PBE0-D3(BJ) predicts that gaseous [GaI]2 has a Ga-L bond length (L bound through I) of 2.881 Å, an intrinsic atomic orbital (IAO) charge of the central Ga atom of 0.18 e, a Bader partial charge on the Ga centre of 0.58 e and a M···M distance (M = central atom) of 3.969 Å.